- S_Si at the (112)[11̄0] symmetric tilt grain boundary in C11b WSi₂, replacing Si at the grain-boundary plane, solute density 1/0.82 nm⁻²: r2SCAN (remark: not checked against measurements; the solute relaxes over 1 Å off that site) segregation energy from substitutional solution in the WSi₂ bulk (negative when the solute is bound) -2.20 eV